First-principles data

With transition-state theory on rev-vdW-DF2//r2SCAN+rVV10 (no better than guessing on published processes), we obtain for the initial uptake of bis(cyclopentadienyl)dimethylhafnium with no inhibitor on clean Cu(111) vs. β-Si$_3$N$_4$(0001) bearing 6.0 OH/nm² and 6.0 NH/nm² (precursor at 10 Pa) (remark: this method missed its lab check on sticking probabilities; first steps on ideal surfaces, not a film's selectivity; the limits are for a further step that takes 1 s or no time; the slab has a lower form; this approach missed its lab check on selectivity; uptake on Cu(111) may be too high) a lower limit of lg of the ratio of uptake rates, Cu(111) over hydroxylated Si$_3$N$_4$, at 150 °C of -7.1, a lower limit of lg of the ratio of uptake rates, Cu(111) over hydroxylated Si$_3$N$_4$, at 250 °C of -5.5, a lower limit of lg of the ratio of uptake rates, Cu(111) over hydroxylated Si$_3$N$_4$, at 350 °C of -4.4, an upper limit of the base-10 logarithm of the rate of uptake on Cu(111) relative to that on hydroxylated Si$_3$N$_4$ at 150 °C of -3.4, an upper limit of the base-10 logarithm of the rate of uptake on Cu(111) relative to that on hydroxylated Si$_3$N$_4$ at 250 °C of -2.8 and an upper limit of the base-10 logarithm of the rate of uptake on Cu(111) relative to that on hydroxylated Si$_3$N$_4$ at 350 °C of -2.3.